Calculated properties

According to AM05, CsGaBiH (space group P3m1) (remark: doubtful: it includes the strain energy of another functional's geometry) has a ΔHf of -0.34 eV atom⁻¹.

According to PET-OMat-S+D3(BJ) (machine-learned potential), Ga2TeSe (space group P3m1) has a ΔHf of -0.41 eV atom⁻¹.

According to PET-OMat-S (machine-learned potential), FeCo4Ni8 (space group C2/m) has a ΔHf of -0.01 eV atom⁻¹.

At the r²SCAN+D3(BJ) level, ordered Zr₀.₅Ti₀.₅SSe (space group Cm, no. 8) shows a ΔHf of -1.56 eV atom⁻¹.